Formula & Symmetry & Method & Remark & Result \\
\hline
GeSSe & P3m1, #156 & PET-MAD-S 1.6+D3(BJ) (machine-learned potential) & - & elastic tensor component C44 8.41 GPa \\
HfZr2N3 & I4/mmm & SevenNet-0 (machine-learned potential) & - & elastic tensor component C44 75.15 GPa; Poisson's ratio from the Hill-averaged bulk and shear moduli 0.334; longitudinal sound speed in the polycrystalline material 6.581 km s⁻¹; polycrystalline transverse sound velocity 3.283 km s⁻¹; ΘD (elastic) 477.7 K \\
SrNi2Ag3 & P6/mmm, #191 & MACE-MPA-0 (machine-learned potential) & - & elastic tensor component C44 35.44 GPa; Poisson's ratio from the Hill-averaged bulk and shear moduli 0.305; longitudinal sound speed in the polycrystalline material 3.762 km s⁻¹; polycrystalline transverse sound velocity 1.993 km s⁻¹; ΘD (elastic) 246.8 K \\
Nb2Zr2C3N & R-3m & PET-MAD-S 1.6 (machine-learned potential) & - & elastic tensor component C44 169.2 GPa \\
Cd4SSe2Te & P3m1, #156 & PBEsol & doubtful & elastic tensor component C44 11.62 GPa; Poisson's ratio from the Hill-averaged bulk and shear moduli 0.387; longitudinal sound speed in the polycrystalline material 3.464 km s⁻¹; polycrystalline transverse sound velocity 1.487 km s⁻¹; ΘD (elastic) 163.3 K \\
RhPtAl2 & P4/mmm & PBE & - & elastic tensor component C44 90.02 GPa \\
Hf3Sb2S3 & P-62m & PET-OMAD-S (machine-learned potential) & - & elastic tensor component C44 35.62 GPa \\
ZnGeN2 (zinc germanium nitride) & R-3m, #166 & PET-OMat-S (machine-learned potential) & - & elastic tensor component C44 23.33 GPa; Poisson's ratio from the Hill-averaged bulk and shear moduli 0.341; longitudinal sound speed in the polycrystalline material 6.377 km s⁻¹; polycrystalline transverse sound velocity 3.131 km s⁻¹; ΘD (elastic) 488.3 K \\
Mn2TlS2 & I4/mmm, #139 & PET-OMat-S (machine-learned potential) & doubtful: it relaxed to a cell whose proportions differ from the given one's by over 8% & elastic tensor component C44 11.10 GPa; Poisson's ratio from the Hill-averaged bulk and shear moduli 0.294; longitudinal sound speed in the polycrystalline material 2.890 km s⁻¹; polycrystalline transverse sound velocity 1.560 km s⁻¹; ΘD (elastic) 194.2 K \\
Li2NbBiO6 & R3, #146 & SevenNet-0 (machine-learned potential) & - & elastic tensor component C44 12.40 GPa; Poisson's ratio from the Hill-averaged bulk and shear moduli 0.337; longitudinal sound speed in the polycrystalline material 4.154 km s⁻¹; polycrystalline transverse sound velocity 2.058 km s⁻¹; ΘD (elastic) 297.3 K \\
Li2GeMoSe6 & R-3 & PET-MAD-S 1.6 (machine-learned potential) & - & elastic tensor component C44 15.37 GPa; Poisson's ratio from the Hill-averaged bulk and shear moduli 0.316; longitudinal sound speed in the polycrystalline material 3.708 km s⁻¹; polycrystalline transverse sound velocity 1.925 km s⁻¹; ΘD (elastic) 235.4 K \\
SiGe5N8 & R-3m & SevenNet-l3i5 (machine-learned potential) & - & elastic tensor component C44 137.0 GPa; Poisson's ratio from the Hill-averaged bulk and shear moduli 0.230; empirically predicted hardness HV 22.89 GPa; longitudinal sound speed in the polycrystalline material 8.492 km s⁻¹; polycrystalline transverse sound velocity 5.027 km s⁻¹; ΘD (elastic) 770.7 K \\